Within r²SCAN, HfZrO4 (HZO) (P2/c) is found to have a formation energy of -3.7 eV atom⁻¹. Within r²SCAN, Zr2CO (R-3m) is found to have a formation energy of -1.8 eV atom⁻¹.